Ti-doped tetragonal HfO2 (P42/nmc) with 6.25% of the cation sites substituted, Hf30Ti2O64 SQS supercell, one configuration, matched to the polar phase's (111) plane at -1% biaxial strain, own lowest-energy orientation | r2SCAN+rVV10 (remark: the tetragonal cell is distorted, and is tetragonal only on average) | mass per unit volume 10.155 g cm⁻³ | effective polar phonon frequency 231 cm^-1